DFT results

We ran r2SCAN meta-GGA on the (100) surface of Zr2WSi2 (P4/mbm) (10.0 Å film) and found that its work function is 3.91 eV. We ran r2SCAN meta-GGA on Mg2Pb3S4Se (R-3m, no. 166) and found that its formation energy is -1.01 eV/atom. When a two-dimensional structure of Hf3Ti2S5Se5 (Cm, no. 8) (thickness 1 layer) is calculated with rVV10, the cleavage energy is 0.37 J/m2. We ran MACE-MPA-0+D3(BJ) (machine-learned potential) on Rb2TeSe2 (Cmc2_1, no. 36) and found that its lowest optical phonon at the zone centre (negative if imaginary) is 40.60 cm⁻¹. We ran HISS on Sc6Sn2O (P-3m1, no. 164) and found that its theoretical band gap is 0.00 eV. We ran DFT (PBEsol) on a neutral Fr vacancy (7-fold site) in Fr2Se3 (Cc, no. 9) (supercell size: 30 atoms) (remark: doubtful) and found that its net spin moment of the cell is 0.499 μB and its largest spin moment on one atom is 0.085 μB. When neutral antisite Zn on the Mg sublattice in MgCdZn2O4 (P-42m, no. 111) (32 atoms per supercell, pure elements as reference) is calculated with DFT (PBEsol), the formation energy is 2.39 eV. We ran TM on Sn3GeSe4S4 (P1, no. 1) (remark: doubtful: it includes the strain energy of another functional's geometry) and found that its formation energy is -0.38 eV/atom. We ran r2SCAN meta-GGA on Cs3MnO3 (P1, no. 1) and found that its largest spin moment on one atom is 3.170 μB. When a Ca-for-Mg substitution in MgLa2Pd3As4 (P-4m2, no. 115) (substitution level 1/4) is calculated with HSE06 hybrid DFT, the density of states within about 0.4 eV of the Fermi level is 0.263 states/eV per atom. When an In-for-Be substitution in wurtzite BeO (substitution level 1/18) is calculated with revTPSS (remark: doubtful: the moment doesn't fit the electron count, so bands are partly filled on this k-mesh), the net spin moment of the cell is 0.780 μB and the largest spin moment on one atom is 0.216 μB. We ran HSE06 hybrid DFT on TiSiNbGe3 (100) (C2, no. 5) (8.6 Å thick) (remark: doubtful: it includes the strain energy of another functional's geometry) and found that its surface energy is 1.67 J/m2. When MnZnFe4O8 (F-43m) is calculated with PBEsol+DMFT, the largest lasting moment of a d shell in the paramagnet is 4.797 μB and the largest instantaneous moment of a d shell is 4.817 μB. When Si4C3Sn (11-20) (R3m, no. 160) (6.6 Å thick) is calculated with PET-OMat-S (machine-learned potential), the surface energy is 1.27 J/m2. We ran DFT (PBEsol) on a (001) film of Ni4Au2Si7 (about 8 Å thick, with Pt for the outermost Ni) and found that its work function is 5.13 eV. When Mg2Hg4S2TeSe3 (Cm, no. 8) is calculated with MACE-MPA-0 (machine-learned potential), the shear modulus (Hill average) is 12.82 GPa, the Young's modulus (Hill average) is 34.66 GPa, the highest zone-centre vibration of the computed cell is 262.0 cm⁻¹, the energy of mixing from MgHg2STe2 and MgHg2SSe2 in the P3m1 structure is -2.100 meV/atom, the Poisson's ratio (Hill average) is 0.351 and the longitudinal speed of sound in a polycrystal is 3.045 km/s. When Sc substituting for Nb in C40 NbSi2 (P6222) (16.7% Sc) is calculated with r2SCAN meta-GGA, the density of states within about 0.4 eV of the Fermi level is 0.253 states/eV per atom. We ran r2SCAN meta-GGA on K2Mg2AsBi (P4mm) and found that its mean electron effective mass is 0.14 m_e. When Co3Ga2Ge2 (100) (Immm, no. 71) (3.9 Å thick) is calculated with DFT (PBEsol), the density of states within about 0.2 eV of the Fermi level is 0.788 states/eV per atom. When Y2SnC (R-3m, no. 166) is calculated with r2SCAN meta-GGA, the density of states within about 0.4 eV of the Fermi level is 0.270 states/eV per atom. When Na2CdSiSe4 (I-4, no. 82) is calculated with HSE06 hybrid DFT, the theoretical smallest direct gap is 3.089 eV. We ran MACE-MPA-0 (machine-learned potential) on Si substituting for Sb in RhZnSb (F-43m) (1 in 8) and found that its substitution energy is -0.04 eV. When Ca2PbSnO6 (010) (P2_1/c, no. 14) (8.7 Å thick) is calculated with r2SCAN+rVV10, the electron affinity is 5.13 eV. When a neutral Ta vacancy (next to 4 Ru and 4 Ta) in Ta3Ru (Fm-3m, no. 225) (supercell of 32 atoms, under ruthenium-rich conditions) is calculated with r2SCAN meta-GGA, the formation energy is 3.68 eV. When the (010) surface of La2MnNiO6 (P21/c) (5.4 Å film) is calculated with HSE06 hybrid DFT, the mean distance to the nearest neighbour is 1.950 Å, the distance between the film's outermost nuclei is 4.668 Å and the shortest distance between two atoms is 1.794 Å. When the (110) surface of MnFeAl (P4/nmm) (7.9 Å film) is calculated with DFT (PBEsol), the mean distance to the nearest neighbour is 2.339 Å, the distance between the film's outermost nuclei is 6.323 Å and the shortest distance between two atoms is 2.189 Å. We ran r2SCAN meta-GGA on a neutral Mo vacancy in Nb3Mo (Fm-3m) (32-atom cell) and found that its density of states within about 0.4 eV of the Fermi level is 1.100 states/eV per atom. We ran rev-vdW-DF2 on a sheet of TiSn2S6 (P-31m) (2 layers) and found that its ionization energy is 6.89 eV. When In7As4Sb3 (R3, no. 146) is calculated with DFT (PBEsol), the bulk modulus is 49 GPa. When Ag2GaS3 (010) (Cc, no. 9) (6.0 Å thick) is calculated with DFT-LDA, the work function is 6.23 eV. We ran r2SCAN+SOC on a Sr-for-W substitution in α-WP2 (substitution level 1/12) and found that its density of states within about 0.4 eV of the Fermi level is 0.322 states/eV per atom. When VCr2Mn (100) (I4/mmm, no. 139) (10.0 Å thick) is calculated with optB86b-vdW, the density of states within about 0.2 eV of the Fermi level is 0.993 states/eV per atom.